Calculated properties

We ran r2SCAN on SnSi$_2$O$_6$ (C222, orthorhombic) (P2 ordered phase, 33% dissimilar pairs) (remark: doubtful: a label or description may not fit the structure that was computed) and found that its energy relative to the C222 order with 67% unlike pairs is 21.14 meV/atom.